MnP-type zirconium monotelluride, (010) face, film thickness 3.7 Å
functional: DFT (PBEsol)
work function: 3.92 eV

aragonite-type strontium carbonate, (010) face, film thickness 10.3 Å
functional: PBE+D3
electron affinity: 2.38 eV

MoNi$_{4}$ [No. 87], (110) face, film thickness 4.1 Å
functional: DFT (PBE)
surface energy: 2.46 J/m²

C54 TiGe2 [Fddd], (010) surface, 10.7 Å film
functional: DFT (r2SCAN)
work function: 4.67 eV

Co4GeSi3 [R3], neutral Ge vacancy, 32-atom cell
functional: WC
remark: doubtful: the moment doesn't fit the electron count, so bands are partly filled on this k-mesh
calculated gap between filled and empty levels: 0.000 eV

orthorhombic tungsten phosphide, (100) face, film thickness 8.5 Å
functional: DFT-LDA
density of states within about 0.2 eV of the Fermi level: 0.540 states/eV per atom

BiI3-type vanadium(III) bromide, ultrathin sheet, 2L
functional: DFT (r2SCAN)
largest spin moment on one atom: 1.845 μB

rock-salt MnO [Fm-3m], (110) surface, 6.3 Å film
functional: DFT (PBE)
remark: not the ground state
magnetic moment: 2.43 μB per atom

face-centered cubic cobalt, (111) face, film thickness 12.2 Å
functional: optB88-vdW
remark: doubtful: it includes the strain energy of another functional's geometry
surface energy: 2.45 J/m²
experimental value: Co (Fm-3m): mean surface energy 2.282 J/m² (high temperature, near melting point)

Ag (silver) [No. 225], Au on a lattice site, substitution level 1/27
functional: DFT (r2SCAN)
substitution energy: -0.25 eV

Bi$_{4}$AsTe$_{2}$Se$_{2}$Br [No. 8]
functional: r²SCAN+rVV10
volume: 31.9 Å³ per atom

Cr$_{2}$Si$_{2}$Te$_{5}$S, ultrathin sheet
functional: rSCAN
remark: doubtful
electron affinity: 4.72 eV

CsRbPdCl$_{6}$ [No. 216], neutral interstitial Cu, 36-atom supercell, referenced to the pure elements
functional: DFT-LDA
remark: doubtful: it includes the strain energy of another functional's geometry
formation energy: -0.20 eV

Hf$_{2}$N$_{2}$ClBr [No. 160], ultrathin sheet, 3L
functional: DFT-LDA
remark: doubtful
ionization energy: 5.66 eV

KNa4Cl5 [C2/m], neutral Cl vacancy (site 1 of 3), 30-atom cell, from the pure elements
functional: DFT (r2SCAN)
formation energy: 4.92 eV

Si$_{3}$N$_{4}$ (silicon nitride), (0001)-oriented slab, thickness ~7 Å, As replacing the outermost N atoms
functional: DFT-LDA
ionization energy: 5.35 eV

Ba$_{2}$SrZr$_{2}$SnO$_{9}$ [No. 65]
functional: DFT (PBE)
bulk modulus: 147 GPa

ZnHg$_{2}$S$_{2}$Se [No. 156], (11-20) face, film thickness 4.2 Å
functional: DFT (PBE)
mean distance to the nearest neighbour: 2.419 Å
distance between the film's outermost nuclei: 2.913 Å
shortest distance between two atoms: 2.270 Å

Rb$_{2}$BrI [No. 123], (110) face, film thickness 7.1 Å
functional: HSE06@PBE
electron affinity: 1.40 eV

Ga$_{3}$PAsSb [No. 156], (11-20) face, film thickness 4.0 Å
functional: DFT-LDA
mean distance to the nearest neighbour: 2.368 Å
distance between the film's outermost nuclei: 2.965 Å
shortest distance between two atoms: 2.271 Å

monoclinic zirconia [No. 14], (001) face, film thickness 10.3 Å
functional: DFT (r2SCAN)
surface energy: 1.56 J/m²
experimental value: ZrO2 (monoclinic, P21/c): mean surface energy 1.9 J/m² (surface enthalpy, derived from experimental data)

Cd$_{2}$MgSeTe$_{2}$ [No. 156], (11-20) face, film thickness 4.5 Å
functional: DFT (PBEsol)
calculated smallest direct gap: 2.332 eV

CuGa$_{2}$SiN$_{4}$ [No. 187]
functional: DFT (PBEsol)
volume: 10.3 Å³ per atom

Fe4Co [I4/mmm], (001) surface, 21.4 Å film
functional: LDA (VWN)
remark: doubtful: it includes the strain energy of another functional's geometry
surface energy: 3.36 J/m²